DFT results

Ca at the Σ5 symmetric tilt grain boundary with [001] tilt axis and (210) GB plane in bcc Mo, solute in place of a boundary-plane Mo atom, 1 per 0.89 nm²
functional: r2SCAN
remark: this method missed its lab check
segregation energy relative to a substitutional site in bulk Mo (negative = favorable segregation): -0.56 eV